DFT results

* CuScTe2 [I-42d]: HSEsol calculated E_g (direct) 2.021 eV
* Au2InGa2 [P63/mmc], +1% uniaxial deformation along [0001]: optB86b-vdW atomic volume 20 Å^3/atom
* TaMo8 [I4/mmm], +0.5% (100) biaxial strain: DFT (PBEsol) density of states within about 0.2 eV of the Fermi energy 0.562 states/eV per atom, elastic strain energy 1.144 meV per atom, half-trace of the in-plane stress tensor (compression negative) 2.564 GPa
* Sn5SSe5Te4 [P3m1]: rev-vdW-DF2 atomic volume 28 Å^3/atom
* Rb2KNb3O9 [P3m1], under 12 GPa pressure: HSE06 hybrid DFT calculated E_g (direct) 3.709 eV, median photon energy hν for optical transitions 9.214 eV
* Nb3CrAl2C2 [P3m1]: PET-OMat-S (machine-learned potential) lowest zone-center optical phonon frequency (negative if imaginary) 83.25 1/cm
* NaTlGeF6 [F-43m]: HSE06@PBE calculated E_g (direct) 6.464 eV
* Mg4Hg2SeTe5 [Cm]: DFT (PBEsol) m_e* 0.09 m0
* CaNiO2 [P4/mmm], under 12 GPa pressure: DFT (PBEsol) density of states within about 0.2 eV of the Fermi energy 0.574 states/eV per atom, avg. Fermi velocity v_F 2.460 10⁵ m/s, largest on-site spin moment 0.297 μB
* U2Rh2Ga [P4/mbm]: PET-OMat-S (machine-learned potential) lowest zone-center optical phonon frequency (negative if imaginary) 59.78 1/cm
* Ti5Co4Ag [P4/mmm], +1.5% uniaxial deformation along [110]: r2SCAN meta-GGA (remark: doubtful) magnetization M 0.5 μB/atom
* SiSe2 [P21/c]: r2SCAN meta-GGA mean distance between the selenium site and the 2 closest atoms 2.292 angstrom
* Ca5Au4Mg [P4/mmm], +2.4% uniaxial deformation along [001]: HSE06 hybrid DFT density of states within about 0.2 eV of the Fermi energy 0.479 states/eV per atom
* Co2ZrSi2 [I4/mmm], biaxially strained by +3% in the (100) plane, cell otherwise fixed: r2SCAN meta-GGA mean NN distance 2.389 angstrom, d_min(Co–first shell) 2.252 angstrom, maximum first-shell bond length around cobalt 2.277 angstrom
* InAl3P4 [Amm2], -1% (100) biaxial strain: GFN1-xTB (tight binding) elastic strain energy 1.828 meV per atom, half-trace of the in-plane stress tensor (compression negative) -1.282 GPa
* Y5P4Sb [R-3m], -1.5% (10-10) biaxial strain: r2SCAN meta-GGA density of states within about 0.2 eV of the Fermi energy 0.137 states/eV per atom, elastic strain energy 6.177 meV per atom, half-trace of the in-plane stress tensor (compression negative) -2.689 GPa
* FeCoAl4O8 [F-43m]: LDA+U (remark: not the ground state) calculated bandgap energy 0.0 eV
* NiZn2Ga [P63/mmc]: r2SCAN meta-GGA E_form -0.2 eV per atom
* Hg4Se3S [Pm]: r²SCAN+D4 (remark: doubtful: the cells may differ in a second way, such as a distortion that only some of them made, so their differences needn't come from the stated change) reflectance (589 nm) 30.14 %
* GeAt2 [P63mc]: r²SCAN+rVV10 directional harmonic mean hole mass ⟨1/m_h*⟩⁻¹ 1.073 m0
* Fe4Al [I4/m]: DFT (PBEsol) E_form -0.1 eV per atom
* Zr2FeGaC [P4/mmm]: DFT (PBEsol) (remark: not the ground state; without LO-TO splitting) maximum zone-center phonon frequency (no LO-TO splitting) 768 1/cm
* Ti2Fe2In [P4/mbm]: DFT-LDA (remark: doubtful: it includes the strain energy of another functional's geometry) E_form -0.2 eV per atom
* Sc4CoCu2Ga [R-3m], -2.4% (10-10) biaxial strain: r2SCAN meta-GGA cell parameter along the c axis 21.83 angstrom, theoretical density 5.508 g cm⁻³, mean NN distance 2.670 angstrom, d_min(Ga–first shell) 2.832 angstrom, maximum first-shell bond length around gallium 3.278 angstrom, ε_⊥ (normal to the (10-10) plane) 2.293 %